Simulation summary

hydroxylated low-cristobalite SiO2(101) with 4.9 non-geminal silanols per nm², etch step (*O)3SiF + HF(g) + NH3(g) → (*O)2SiF2 + *OH + NH3(g) (HF breaking the Si-O back bond, with NH3 as the proton's relay), 1.63 nm² supercell; ωB97M-V//r2SCAN+rVV10 (remark: r2SCAN+rVV10 missed its lab check on barriers; a better way to the gas may need less); overall barrier (largest rise from any state to a later one, desorption included) 1.56 eV